Computed values

| Formula | Symmetry | System | Method | Remark | Result |
|---|---|---|---|---|---|
| NiAuSnSb | P3m1 | - | optB86b-vdW | - | density of states within about 0.2 eV of the Fermi energy 0.438 states/eV per atom; average vF 7.227 10⁵ m/s |
| tetragonal V₄MnAl | #123 | - | DFT (PBEsol) | - | density of states within about 0.2 eV of the Fermi energy 1.119 states/eV per atom; VRH shear modulus G 65.21 GPa; Young's modulus (Voigt–Reuss–Hill average) 175.8 GPa; C11 282.3 GPa; C12 149.7 GPa; C13 159.9 GPa |
| Ru2AlSi | P4/mmm | (110) surface, 6.2 Å film | DFT-LDA | doubtful | density of states within about 0.2 eV of the Fermi energy 0.718 states/eV per atom |
| monoclinic Nb₂WS₆ | #12 | 2D sheet, 1 layer | r2SCAN+rVV10+SOC | doubtful | density of states within about 0.2 eV of the Fermi energy 0.331 states/eV per atom |